We ran GGA-PBE on KVF3 (Pm-3m) (on the lattice of KMgF3) and found that its largest on-site spin moment is 2.167 μB. We ran WC on TiCl2 (Fm-3m, cubic) and found that its largest on-site spin moment is 1.481 μB. When HfNiGe (F-43m) (on the lattice of TiNiGe) is calculated with vdW-DF2, the largest on-site spin moment is 0.000 μB. We ran GGA-PBEsol on L12 Ni3Ge (Pm-3m) (on the lattice of Ni3Si) and found that its largest on-site spin moment is 0.000 μB. When HfVN2 (R3m, rhombohedral) is calculated with r²SCAN (remark: doubtful: differences from other cells or methods may come from unequal k-meshes, smearings or other settings), the largest on-site spin moment is 1.158 μB. When NiAg3 (P-6m2, hexagonal) is calculated with r²SCAN (remark: doubtful), the largest on-site spin moment is 0.493 μB.